First-principles data

hybrid DFT (HSE06) run on BaGeP2 (I-42d), (110) surface, 20.3 Å film finished: surface energy γ = 0.46 J/m2
DFT (r2SCAN) run on Hf2ZrNi (110) (P4/mmm), 11.2 Å thin film finished: surface energy γ = 1.72 J/m2
DFT (r2SCAN) run on Ca4PdO6 (R-3c), N substitutional on O (N(O)), substituted fraction x = 1/24 finished: M_tot per cell = 1 μ_B, maximum atom-resolved spin moment = 0.667 μ_B
vdW-DF3-opt2 run on BaMgAg (Fmmm) finished: D(E) averaged from about 0.4 eV below to about 0.4 eV above E_F = 0.767 states/eV per atom
DFT (r2SCAN) run on Hf2ZrVS8 (P2/m), Cl substitutional on S (Cl(S)) (next to 2 Hf and 1 V), substituted fraction x = 1/16 (remark: doubtful: it includes the strain energy of another functional's geometry) finished: energy of substitution = -1.29 eV
r2SCAN+SOC run on Sn3Ge2Si7 (P3m1), P substitutional on Si (P(Si)) (site 7 of 7), substituted fraction x = 1/21 (remark: doubtful: it includes the strain energy of another functional's geometry) finished: energy of substitution = 0.07 eV
SCAN+rVV10 run on BaMg3Ga2 (P-1) finished: D(E) averaged from about 0.4 eV below to about 0.4 eV above E_F = 0.460 states/eV per atom
PET-MAD-S 1.6 (machine-learned potential) run on PtAg15 (P-6m2), neutral native Ag interstitial (Ag(i)), Ag-rich environment, 32 atoms per supercell finished: ΔE_f = 3.46 eV